First-principles data

Compound & Symmetry & Functional & Remark & Result \\
\hline
Na$_2$MoO$_4$ (sodium molybdate) & Fd$\bar{3}$m & DFT-r2SCAN & - & hole self-trapping energy 0.64 eV; self-trapped hole (STH) level above E$_v$ 1.62 eV \\
SiH & P$\bar{3}$m1 & r2SCAN+rVV10 & no self-trapped carrier was found & hole self-trapping energy 0.00 eV \\
NaAlO$_2$ (sodium aluminate) & Cc & DFT-r2SCAN & - & hole self-trapping energy 1.13 eV; self-trapped hole (STH) level above E$_v$ 2.38 eV \\
K$_8$Na$_2$In$_2$OS$_7$ & P1 & r2SCAN+rVV10 & - & hole self-trapping energy 0.58 eV; self-trapped hole (STH) level above E$_v$ 1.50 eV \\
MgZnAl$_4$O$_8$ & R$\bar{3}$m & DFT-r2SCAN & - & hole self-trapping energy 0.36 eV; self-trapped hole (STH) level above E$_v$ 0.83 eV \\
Sn$_3$Ge(HPO$_3$)$_4$ & P1 & r2SCAN+rVV10 & - & hole self-trapping energy 0.30 eV; self-trapped hole (STH) level above E$_v$ 1.08 eV \\
Pb$_2$ZrO$_4$ & P4$_2$/mbc & DFT-r2SCAN & - & hole self-trapping energy 0.22 eV; self-trapped hole (STH) level above E$_v$ 0.96 eV \\
Rb$_2$CeO$_3$ & C2/m & DFT-r2SCAN & - & hole self-trapping energy 0.63 eV; self-trapped hole (STH) level above E$_v$ 1.83 eV \\